Formula	Case	Method	Remark	Result
the reaction Al(CH3)2Cl2* + CoCl* → Al(CH3)Cl2* + Co(CH3)Cl* on Al/Co-terminated CoAl(110)	-	harmonic transition-state theory on rev-vdW-DF2	this method missed its lab check on barriers; a bond is so stretched that an adsorbate may be little more than its pieces; a pose with a barely broken bond is lower; the program warned about an electronic state; further bonds break past the saddle	log₁₀(k_1/s⁻¹), forward step, per site with θ = 1 for each adsorbed reactant, T = 200 °C 4.6; log₁₀(k_1/s⁻¹), forward step, per site with θ = 1 for each adsorbed reactant, T = 300 °C 6.0; log₁₀(k_1/s⁻¹), forward step, per site with θ = 1 for each adsorbed reactant, T = 400 °C 6.9
bare Ta(110)	ordered monolayer of the phosphonic acid C10H6F17O3P (R-PO(OH)2 → RPO3H* + ½ H2, R = 1H,1H,2H,2H-perfluorodecyl)	optB88-vdW on rev-vdW-DF2 geometries	not checked against measurements; a small difference, which magnifies errors	reaction energy ΔE_r per molecule inserted into the monolayer (from 2.61 to 3.26 molecules/nm², negative if downhill) -3.6 eV; reaction energy ΔE_r per molecule inserted into the monolayer (from 3.26 to 3.72 molecules/nm², negative if downhill) -4.7 eV
a-InGaZnO4 at a low density of 4.75 g/cm³	Zn atom (bonded to 4 O; 3.30 Å from the defect) at an O vacancy holding one H (charge +1; as H on metal; the missing O was bonded to 2 In and 1 Ga; nearest metals Ga at 1.7 Å, In at 2.1 Å, Zn at 3.3 Å, In at 3.4 Å and In at 3.6 Å)	r²SCAN	not checked against measurements; a learned potential made the glass; includes a lasting rearrangement of the glass; without the cell's charged background, about 0.2 eV higher per unit of positive charge; with the core hole its sign may differ	initial-state contribution to the Zn 1s binding energy shift from the average over Zn atoms in the defect-free film -0.11 eV; ΔE_B(Zn 1s, initial state) with respect to the same site in the defect-free cell 0.05 eV
F-terminated Si0.5Ge0.5(100)-(2×1) surface with one F per dimer atom	etch step (*Ge)(*Si)SiF2 → the surface without it + SiF2(g) (SiF2 leaving; once the site has reacted with 1 F2), Si site with initial bonds d(Si–F) = 1.59 and 1.59 Å, d(Si–Si) = 2.34 Å, d(Si–Ge) = 2.38 Å, A_cell = 1.22 nm²	HSE06-D3(BJ)//r²SCAN+rVV10	r2SCAN+rVV10 missed its lab check on desorption; one random arrangement of the alloy	reaction energy to the separated products 3.26 eV
pristine Mo(110)	ordered monolayer of the amine C4H11N (R-NH2 → RNH2*, R = butyl)	BEEF-vdW on rev-vdW-DF2 geometries	this kind of calculation missed its lab check	surface coverage that minimizes the energy per molecule (out of 3.58, 4.09 and 4.77) 3.58 molecules/nm²
gaseous SiBr(NMe2)3⁺	doublet, cation of: bromotris(dimethylamino)silane	ωB97X-D3(BJ)	-	Si–Br distance 2.179 Å; shortest centre–ligand Si–N bond distance 1.672 Å; longest centre–ligand distance r_max(Si–N) 1.744 Å; smallest Br–Si–N bond angle 110 degrees; widest Br–Si–N angle 116 degrees; θ_min(N–Si–N) 96 degrees
cubic AlP	C_Al, using elemental reference phases for the atomic chemical potentials	HSE	a lower state may be missing; not checked against measurements	defect formation enthalpy with the Fermi energy at midgap 5.08 eV; lowest-formation-energy charge state at midgap 1 e; formation energy in the +1 charge state with the Fermi level at the valence band maximum 3.94 eV; formation energy in the 0 charge state with the Fermi level at the valence band maximum 5.71 eV; formation energy in the -1 charge state with the Fermi level at the valence band maximum 7.93 eV
a-SiO2 with a surface fluorine concentration of 4.1 at./nm²	etch step (*O)SiF3 + HCl(g) → *OH + SiClF3(g) (HCl breaking the last Si-O back bond; once the site has reacted with 1 HF), Si center with bond distances of 1.56, 1.57 and 1.57 Å to F and 1.61 Å to O before reaction, 1.61 Å bond cleaved, 1.45 nm² simulation cell	r²SCAN+rVV10	one edge is a state of the slab's back; one patch of a glass that a learned potential made; one site of one small amorphous model; the surface is metastable, as it has a lower form	vacuum-aligned lowest unoccupied level of the product slab, free of gaseous products -2.52 eV
gaseous SeO2(OH)2	name: dihydroxodioxoselenium	binary-encounter-Bethe (BEB) theory on Hartree-Fock orbitals with an ωB97M-V threshold	not checked against measurements	peak electron-impact total ionization cross section (TICS) 8.33 Å²; E(σ_max) for electron-impact ionization 100 eV
amorphous gallium zinc oxide with an atomic Ga:Zn ratio of 1:1	Zn atom (bonded to 4 O; 3.47 Å from the defect) at interstitial H (charge -1; as a hydroxyl; nearest metals Ga at 2.3 Å, Zn at 2.5 Å, Zn at 2.8 Å, Zn at 2.9 Å and Zn at 3.0 Å)	r²SCAN	not checked against measurements; a learned potential made the glass; metals trap two of the electrons, and in HSE06 such forms are almost never as stable as charge +1; includes a lasting rearrangement of the glass; without the cell's charged background, about 0.2 eV higher per unit of positive charge; with the core hole its sign may differ	initial-state contribution to the Zn 1s binding energy shift from the average over Zn atoms in the defect-free film -0.02 eV; ΔE_B(Zn 1s, initial state) with respect to the same site in the defect-free cell 0.00 eV
isolated slab with 8 metal-atom layers built from bulk ferroelectric Pca21 HfO2 in the (101) orientation	1×2 slab, polar c axis, OH⁻ and H⁺ adsorbed on the positive and negative faces respectively, 3 of each per 73 Å² cell	r²SCAN+rVV10	not checked against measurements	cation layer 1–2 spacing change vs. bulk (layer 1 at the positive polar face) -5.0 %; cation layer 2–3 spacing change vs. bulk (layer 1 at the positive polar face) -3.0 %; cation layer 3–4 spacing change vs. bulk (layer 1 at the positive polar face) -0.8 %; cation layer 4–5 spacing change vs. bulk (layer 1 at the positive polar face) 0.1 %; cation layer 5–6 spacing change vs. bulk (layer 1 at the positive polar face) -1.1 %; cation layer 6–7 spacing change vs. bulk (layer 1 at the positive polar face) 2.1 %
gaseous InH(OMe)⁻	singlet, anion of: hydrido(methoxo)indium	ωB97X-D3(BJ)	-	net atomic charge of indium in the Hirshfeld scheme -0.16 e; Hirshfeld partial charge on the terminal hydrogen bound to the central indium -0.28 e; Hirshfeld partial charge on the methoxido ligand -0.56 e
non-resonant production of the Ti⁺/I⁻ ion pair by electron impact on gaseous TiI	-	B2GP-PLYP-D3(BJ)//ωB97X-D3(BJ)	not checked against measurements	0 K thermochemical threshold energy 6.83 eV
unmodified Cu2O (111) surface	ordered monolayer of the amine C6H7N (R-NH2 → RNH2*, R = phenyl), areal density 4.84 nm⁻², 3-molecule supercell	rev-vdW-DF2	this kind of calculation missed its lab check; such changes were mostly too negative; a non-stoichiometric surface may be more stable; not every molecule is bonded to the surface; includes a rearrangement of the surface	ΔΦ (vacuum level shift, no band bending) -1.66 eV
2-atom Rh cluster on the hydroxylated α-Al2O3(0001) surface (bridging OH density 15.3 nm⁻²)	lowest-energy flat-lying configuration	r²SCAN+rVV10	-	shortest Rh-Rh distance in the cluster 2.29 Å; min. distance to a surface hydrogen atom 2.18 Å; net Bader charge of the cluster -0.01 e; cluster-projected net spin moment, Hirshfeld scheme 3.8 Bohr magnetons; cluster adhesion energy referenced to the unrelaxed gas-phase cluster in its supported shape (positive means bound) 1.45 eV
β-Si3N4	V_N, N site, CN = 3 (Si), d_avg = 1.73 Å, M = 1 μB (q = +2), 0 μB (q = +1)	HISS	one charge is never the lowest (negative U); such values missed their lab check	E_rel (q = +2, from the q = +1 geometry) 1.52 eV; Huang-Rhys parameter for charge state +2, from the relaxed geometry of charge state +1 45; accepting-mode phonon energy ħΩ for charge state +2, along the +2/+1 configuration coordinate 30 meV; E_rel (q = +1, from the q = +2 geometry) 1.79 eV; Huang-Rhys parameter for charge state +1, from the relaxed geometry of charge state +2 41; accepting-mode phonon energy ħΩ for charge state +1, along the +2/+1 configuration coordinate 40 meV
a-HfO2 on a-InGa3Zn2O8	O atom (bonded to 1 Ga at 1.85 Å, 1 Zn at 1.85 Å and 1 In at 2.08 Å; 6.3 Å into the amorphous InGa3Zn2O8 from the interface) in a stack	HSE	one small model of the interface	ground-state O partial charge from intrinsic atomic orbitals -0.96 e
an O dangling bond (backed by one Ge) near the interface of GeO2 on Ge(001)	5.0 Å into the amorphous GeO2 from interface 2, total charge 0, reaction: O-H → bare O + H on a nearby anion	HSE	one path at one site in one model; not checked against measurements	barrier for the forward reaction 1.97 eV; reverse reaction barrier 0.21 eV; reaction energy, ΔE 1.76 eV
amorphous oxide with a metal composition of In:Ga:Zn = 2:2:1	98 O atoms, non-defective cell, melt-quench realization 6	r²SCAN	not checked against measurements; a learned potential made the glass	initial-state contribution to the oxygen 1s binding-energy shift, averaged over the 5 sites bonded to 2 gallium and 1 zinc atoms and referenced to the average of all oxygen sites 0.02 eV; initial-state contribution to the oxygen 1s binding-energy shift, averaged over the 21 sites bonded to 2 indium and 1 gallium atoms and referenced to the average of all oxygen sites -0.11 eV; initial-state contribution to the oxygen 1s binding-energy shift, averaged over the 4 sites bonded to 2 indium and 2 gallium atoms and referenced to the average of all oxygen sites 0.27 eV; average O 1s binding energy of the 6 atoms bound to 2 In, 1 Ga and 1 Zn relative to that of all O atoms (initial-state approximation) 0.03 eV; initial-state contribution to the oxygen 1s binding-energy shift, averaged over the 4 sites bonded to 2 indium and 1 zinc atoms and referenced to the average of all oxygen sites -0.47 eV; initial-state contribution to the oxygen 1s binding-energy shift, averaged over the 3 sites bonded to 3 indium and 1 gallium atoms and referenced to the average of all oxygen sites 0.17 eV
the gas-phase dissociation BMe2(NMe3)⁺ → BMe(NMe3)⁺ + CH3	-	ωB97M-V//ωB97X-D3(BJ)	not checked against measurements	0 K dissociation energy 4.85 eV
inward hopping of O atoms at the stepped (211) facet of Ir	most weakly bound O adatom at a coverage of 9.6 atoms/nm² (7 per cell), the rest remaining adsorbed, from its most stable surface site to its most stable subsurface site within 2.15 Å of the surface	rev-vdW-DF2 + harmonic transition-state theory	not checked against measurements; rough, as the saddle is mainly a motion of other atoms; the saddle leads to a state with another adatom moved	log₁₀[k(200 °C)/s⁻¹] -7.4; log₁₀[k(300 °C)/s⁻¹] -3.9; log₁₀[k(400 °C)/s⁻¹] -1.4
H-covered GaN(000-1)	reaction Mg(C5H5)2(g) + H* → MgC5H5* + C5H6(g) (exchange with a surface group; the molecule's C atom bonds to the surface group's H atom, and the rest of the molecule stays on the surface) at a surface N atom, H on three top atoms in four, 1.05 nm² cell	r²SCAN+rVV10	not checked against measurements; a lower path may exist	energy barrier measured from an intermediate 1.46 eV; saddle-point energy relative to the separated reactants 0.43 eV; reverse barrier from an intermediate 0.58 eV
wurtzite GaN alloyed with Mg and Ta at 8.33% and 4.17% of the cation sites, respectively	zero stress, single Ga42Mg4Ta2N48 SQS, monodomain state	DFT-LDA	not checked against measurements	e33 piezoelectric coefficient 0.97 C/m²; e31 piezoelectric coefficient -0.46 C/m²; e15 piezoelectric coefficient -0.31 C/m²; substrate-clamped piezoelectric coefficient (e31,f) -0.74 C/m²
the gas-phase dissociation i-Si4H10⁺ → Si(SiH3)3⁺ + H	-	ωB97M-V//ωB97X-D3(BJ)	not checked against measurements	0 K dissociation energy 1.80 eV